DFT results

With r²SCAN on HSE06 geometries, we obtain for Nb on Hf's site next to Y on Hf's site in monoclinic HfO2 (space group P21/c) (charge +1, spin 1/2, about C1 symmetry, nucleus: Hf with 7 O at 2.03 to 2.29 Å, 2.14 Å from the atom with the most spin) (remark: the isotropic part lacks core polarization) an isotropic hyperfine coupling constant of ¹⁷⁷Hf of -16.7 MHz and a dipolar ¹⁷⁷Hf hyperfine coupling constant T (A∥ = a_iso + 2T) of -0.68 MHz. With ωB97M-V/SMD//B3LYP-D4, we obtain for the HF-mediated cleavage of the Si–N bond in the Si-rich SiN_x cluster Si(SiH3)2(NH2)–NHSiH3 in aqueous solution (3 further explicit waters, etchant at 1 mol/L, associative path) (remark: this method missed its lab check; no saddle was found, so a constrained structure stands in for it) an electronic energy of the third transition state (Si–N bond breaking) with respect to the separated reactants of -54.2 kJ mol⁻¹. With PBEsol on rescaled r²SCAN geometries, we obtain for a free-standing 1.18 nm thick (100) film of ScAl (space group Pm-3m) (7 atomic layers, both faces Al-terminated, 300 K, current along [010]) (remark: not checked against measurements) a ballistic conductance per unit width at E − EF = -0.2 eV of 6.59 G₀/nm, a ballistic conductance per unit width at E − EF = -0.1 eV of 5.86 G₀/nm, a ballistic conductance per unit width at E − EF = +0.1 eV of 5.43 G₀/nm and a ballistic conductance per unit width at E − EF = +0.2 eV of 5.12 G₀/nm. Calculations on uncharged 180° DW, SnS-type monolayer SnGeS2, top Ge+S, bottom Sn+S (started on a row with an upper metal, two walls per 10 cells) with r²SCAN+rVV10 (remark: not checked against measurements; the wall may be at a saddle, and functionals differ widely) yield a DW energy EDW (negative if the striped state is preferred) of 149.03 meV/Å, a domain-wall width estimated from the steepest between-row gradient of 5.4 Å and a polar displacement ratio u_max/u0 (peak between walls over uniform layer) of 1.11. Calculations on SiCl2* → SiCl* + Cl* on Co/Si-terminated CoSi2(110) with r²SCAN+rVV10//rev-vdW-DF2 (remark: the same calculation in rev-vdW-DF2 missed its lab check) yield an ETS − EIS, with the adsorbed reactant as initial state of 0.31 eV and an ETS relative to the gas-phase reactant of -2.30 eV. Calculations on a water interstitial (H2O or 2 OH) in amorphous In-Ga-Zn oxide of atomic ratio In:Ga:Zn = 1:2:1 (at a site beside a void where it rests at charge 0 as two hydroxyls, with O bonded to Ga at 1.96 Å, Ga at 1.98 Å, and O bonded to In at 2.22 Å, In at 2.27 Å, In at 2.28 Å, Fermi level at the conduction band minimum, against water vapour) with DFT-HSE06 (remark: a learned potential made the glass; not checked against measurements, and a related check on crystals missed; without dispersion; one site in one model) yield an E_form, charge state 0 of -1.46 eV. With LAK on r²SCAN geometries, we obtain for an O atom (bonded to 3 In and 1 Ga at 1.98 to 2.47 Å) in amorphous In-Ga-Zn oxide (In:Ga:Zn = 3:1:1) (defect-free, quenched sample 7) (remark: such values missed their lab check; a learned potential made the glass; the sign means little, as η is near 1) a ¹⁷O quadrupolar coupling constant C_Q of 1.96 MHz. With DFT (LDA), we obtain for perovskite CaTiO3 with 6 Ca replaced by Nd and 6 Ti by Al in a supercell of 8 formula units (one quasi-random cell, stress-free, space group Pm, pseudocubic axes a ≤ b ≤ c) (remark: not checked against measurements) a unit-cell dimension a of 3.730 Å, a cell length b of 3.738 Å, a lattice constant c of 3.745 Å, a volume per formula unit of 52.21 Å3, a mean metal–anion–metal bridging angle between octahedra of 160.9 deg and a max. cell-angle deviation from 90° of 0.1 deg.